Calculated properties

crystal  case  functional  mean bond length from Sn to the ligand's amine N [Å]  mean bond length from Sn to hydroxide [Å]  number of hydrogen bonds donated to the outer waters  number of hydrogen bonds accepted from the outer waters
aqueous [Sn(C2H4NO2)(OH)5]²⁻  octahedral, singlet, ligand bound by 1 amine N; ligand, in any protonation state: glycinate  B3LYP-D4/C-PCM with 12 explicit outer waters  2.283  2.080  5  12